Calculations on AuCrO<sub>2</sub> (11-20) [R-3m] (7.6 Å thick film) with GGA-PBE yield a ⟨d<sub>NN</sub>⟩ of 1.986 Å, a film thickness t from the outermost nuclear positions of 5.965 Å and a smallest interatomic separation of 1.908 Å.
Calculations on a neutral Te vacancy (site 2 of 6) in CdZnTe2 [P3m1] (36-atom cell) with HSE06@PBE yield a computed largest energy gap near the Fermi level of 1.750 eV and a computed HOMO-LUMO gap of 1.750 eV.
With GGA-PBEsol, we obtain for NaLiTaNbO<sub>6</sub> [C2] a computed bandgap of 3.91 eV.
With PBEsol+D3, we obtain for a two-dimensional (2D) nanosheet of H<sub>4</sub>CdZnO<sub>4</sub> [P2/m] (1L) an EA of 1.32 eV.
Calculations on ordered ZnSe<sub>0.5</sub>Te<sub>0.5</sub> (11-20) [P3m1] (10.3 Å thick film) with GGA-PBEsol yield an EA of 3.72 eV.
Calculations on β-AlGaO3 [C2/m] with GGA-PBE yield a density of 4.710 g/cm³, a ⟨d<sub>NN</sub>⟩ of 1.866 Å, a unit-cell parameter a of 12.16 Å, a unit-cell parameter b of 2.992 Å, a lattice constant c of 5.785 Å and a conventional-cell β of 104.3 °.
Calculations on ordered Cs<sub>0.5</sub>Rb<sub>0.5</sub>F (11-20) [R-3m] (4.2 Å thick film) with GGA-PBE yield a surface formation energy of 0.21 J m-2.
Calculations on neutral W on the Mo site (W<sub>Mo</sub>) (site 1 of 3) in ordered W<sub>0.25</sub>Mo<sub>0.75</sub>S<sub>2</sub> [Pmm2] (24-atom supercell) with HSE06@PBE yield a computed largest energy gap near the Fermi level of 1.308 eV and a computed HOMO-LUMO gap of 1.308 eV.
With GGA-PBEsol, we obtain for ordered In<sub>0.8</sub>Al<sub>0.2</sub>Sb [R3m] a K<sub>0</sub> of 44 GPa.
With DFT-LDA, we obtain for a two-dimensional (2D) nanosheet of GeSb<sub>2</sub>Se<sub>2</sub>Te<sub>2</sub> [R3m] (1L) a computed lowest direct band-gap energy E<sub>dir</sub> of 0.535 eV.
Calculations on BaSrZr<sub>2</sub>O<sub>6</sub> [I-42m] with r2SCAN+rVV10 (remark: doubtful: it includes the strain energy of another functional's geometry) yield a formation energy per atom of -3.68 eV per atom.
Calculations on a Cd-for-Sb substitution (Cd<sub>Sb</sub>) (7-fold site) in Ir3Ge7-type Mo<sub>3</sub>Sb<sub>7</sub> (x_Cd = 3.57%) with GGA-PBEsol (remark: doubtful: the average over energy may be far from the value at the Fermi level itself, and can even change the other way) yield an average DOS within approximately ±0.4 eV of the Fermi level of 0.638 states/eV per atom.